Computed values

1. AsP₃ (R3, #146), neutral interstitial As, 36-atom supercell, P-rich conditions: PBEsol formation energy 1.75 eV
2. fluorite-type CoSi₂, substitutional Pt on the Si site, 1 of 16 replaced: PBEsol density of states within about 0.4 eV of the Fermi level 0.377 states/eV per atom
3. tausonite (SrTiO₃), substitutional In on the Sr site, 1 of 8 replaced: DD-RSH-CAM (remark: doubtful) computed widest gap near the Fermi level 1.606 eV [expt.: undoped SrTiO3 (Pm-3m): band gap 3.2 eV (bulk)]
4. (010)-oriented Ge₅Si surface (P2₁/m, #11), H-passivated thin film, t = 4.0 Å: PBEsol surface energy relative to the bulk and H2 molecules 0.282 J/m²
5. Nb₂Pd (Fmmm, #69), substitutional W on the Nb site, 1 of 18 replaced: HISS density of states within about 0.4 eV of the Fermi level 0.539 states/eV per atom
6. (100)-oriented Mg₂Rh₂Si surface (P4/mbm, #127), thickness t = 6.1 Å: LDA density of states within about 0.2 eV of the Fermi level 0.649 states/eV per atom
7. ordered In₀.₇₅Ga₀.₂₅P (Pmm2, #25), neutral interstitial P, 32 atoms per supercell, pure elements as reference: PBEsol formation energy 2.63 eV
8. LaGa3Al (I4mm), neutral Al interstitial, 25-atom cell, from the pure elements: HSE06 (remark: doubtful: it includes the strain energy of another functional's geometry) formation energy 3.19 eV